PBEsol gives B4AsP3 (P6_3mc) (remark: doubtful) an average ε∞ of 9.470, an orientation-averaged phonon thermal conductivity at 300 K of 254.5 W/m·K, a lattice thermal conductivity perpendicular to the c axis at 300 K of 266.4 W/m·K, a lattice thermal conductivity in the c direction at 300 K of 230.6 W/m·K, an orientation-averaged phonon thermal conductivity at 300 K for isotopically pure material of 267.2 W/m·K and a long-wavelength refractive index n∞ averaged over polarisation directions of 3.077. r²SCAN gives Fr2Se3 (Cmc2_1) (remark: doubtful) an average ε∞ of 4.353 and a long-wavelength refractive index n∞ averaged over polarisation directions of 2.086. PBEsol predicts that Cs4BeAs2 (R-3m) (remark: doubtful) has an average ε∞ of 5.255, an orientation-averaged phonon thermal conductivity at 300 K of 0.524 W/m·K, a lattice thermal conductivity perpendicular to the c axis at 300 K of 0.537 W/m·K, a lattice thermal conductivity in the c direction at 300 K of 0.497 W/m·K, an orientation-averaged phonon thermal conductivity at 300 K for isotopically pure material of 0.524 W/m·K and a long-wavelength refractive index n∞ averaged over polarisation directions of 2.292. PBEsol predicts that Cs2Pb2STe2 (C2/m) (remark: doubtful) has an average ε∞ of 6.978 and a long-wavelength refractive index n∞ averaged over polarisation directions of 2.642. BLYP gives Li2PtO3 (C2/m) an average ε∞ of 5.298 and a long-wavelength refractive index n∞ averaged over polarisation directions of 2.302. PBEsol gives KNa2SbSe3S (Cm) (remark: doubtful) an average ε∞ of 5.410 and a long-wavelength refractive index n∞ averaged over polarisation directions of 2.326. LDA predicts that KNaPbHgCl6 (R3) has an average ε∞ of 3.935 and a long-wavelength refractive index n∞ averaged over polarisation directions of 1.984. PBEsol predicts that CdZn5STe4Se (Cm) (remark: doubtful) has an average ε∞ of 8.362 and a long-wavelength refractive index n∞ averaged over polarisation directions of 2.892. r²SCAN gives RbKNaTiOF5 (Imm2) an average ε∞ of 2.268 and a long-wavelength refractive index n∞ averaged over polarisation directions of 1.506. PBEsol predicts that Au2CdHfSe2Te2 (Fmm2) (remark: doubtful) has an average ε∞ of 12.46 and a long-wavelength refractive index n∞ averaged over polarisation directions of 3.530. LDA predicts that Tl2HSI (P4mm) (remark: doubtful) has an average ε∞ of 8.132 and a long-wavelength refractive index n∞ averaged over polarisation directions of 2.852. In experiments on ZnTe (F-43m), the electronic permittivity is 7.3 (cubic, 300 K) and the refractive index is 3.06 (cubic, point group -43m, single crystal, at 589 nm). r2SCAN+D3(BJ)-ATM gives ZnTe an average ε∞ of 7.832, a long-wavelength refractive index n∞ averaged over polarisation directions of 2.799 and a ne − no of 0.000. EV93 gives Mg2AgInSe4 (I-42m) (biaxially strained by +1.5% in the (100) plane) an average ε∞ of 5.493 and a long-wavelength refractive index n∞ averaged over polarisation directions of 2.344. EV93 gives Cs5CuAs2 (R-3m) an average ε∞ of 6.893 and a long-wavelength refractive index n∞ averaged over polarisation directions of 2.626. PBEsol gives ordered K0.5Rb0.5MgAgTe2 (C222) an average ε∞ of 6.428 and a long-wavelength refractive index n∞ averaged over polarisation directions of 2.535. PBEsol predicts that Cu3Sc3SiSe8 (P-4) (remark: doubtful) has an average ε∞ of 8.970 and a long-wavelength refractive index n∞ averaged over polarisation directions of 2.995. PBEsol gives SrPb3S4 (R-3m) (+1% uniaxial strain along [1-100]) (remark: doubtful) an average ε∞ of 10.87 and a long-wavelength refractive index n∞ averaged over polarisation directions of 3.297. HLE16 predicts that MgZn2Se3 (P3m1) has an average ε∞ of 4.596 and a long-wavelength refractive index n∞ averaged over polarisation directions of 2.144. When unstrained PbTe (Fm-3m) is measured, the electronic permittivity is 33 (300 K) and the refractive index is 5.5 (at 10600 nm, 298 K). N12 gives rock-salt PbTe (Fm-3m) ([110] axis strained by +2.25%, remaining dimensions unchanged) (remark: doubtful) an average ε∞ of 26.70 and a long-wavelength refractive index n∞ averaged over polarisation directions of 5.167. PBEsol predicts that cubic antiperovskite Mg3NSb (under an applied pressure of 5 GPa) (remark: doubtful) has an average ε∞ of 15.25 and a long-wavelength refractive index n∞ averaged over polarisation directions of 3.905. PBEsol gives Na4H2O2BrCl (Pm) an average ε∞ of 2.640 and a long-wavelength refractive index n∞ averaged over polarisation directions of 1.625. AK13 gives GaAlSSe2 (Cc) an average ε∞ of 4.972 and a long-wavelength refractive index n∞ averaged over polarisation directions of 2.230. r²SCAN gives SrZrAs2O8 (C2/m) an average ε∞ of 3.119 and a long-wavelength refractive index n∞ averaged over polarisation directions of 1.766. SOGGA11 predicts that ZnCd3Te4 (Amm2) has an average ε∞ of 6.268 and a long-wavelength refractive index n∞ averaged over polarisation directions of 2.504. PBEsol gives Ga2Te5 (I4/m) (+2.4% uniaxial strain along [001], other dimensions held) (remark: doubtful) an average ε∞ of 16.65 and a long-wavelength refractive index n∞ averaged over polarisation directions of 4.080. Measurements on KTaO3 (Pm-3m) find an electronic permittivity of 4.592 and a refractive index of 2.24 (cubic perovskite, single crystal, paraelectric phase). PBEsol predicts that cubic KTaO3 has an average ε∞ of 5.527, a long-wavelength refractive index n∞ averaged over polarisation directions of 2.351 and a ne − no of 0.000. r²SCAN predicts that YCO3F (P-62m) has an average ε∞ of 3.069, a long-wavelength refractive index n∞ averaged over polarisation directions of 1.752 and a ne − no of 0.111. PBEsol gives InAl2NP2 (Imm2) (remark: doubtful) an average ε∞ of 8.840 and a long-wavelength refractive index n∞ averaged over polarisation directions of 2.973. r2SCAN+D3(BJ)-ATM predicts that Si3P4 (P31c) (remark: doubtful) has an average ε∞ of 11.39 and a long-wavelength refractive index n∞ averaged over polarisation directions of 3.375. PBEsol predicts that ordered Hg0.25Zn0.75Se0.25S0.75 (Pmm2) (remark: doubtful) has an average ε∞ of 7.415 and a long-wavelength refractive index n∞ averaged over polarisation directions of 2.723. LDA gives Rb2TeO4 (I4/mmm) an average ε∞ of 3.728, a long-wavelength refractive index n∞ averaged over polarisation directions of 1.931 and a ne − no of -0.178. r²SCAN gives CsAuTe2Se (C2/c) (remark: doubtful) an average ε∞ of 8.248 and a long-wavelength refractive index n∞ averaged over polarisation directions of 2.872.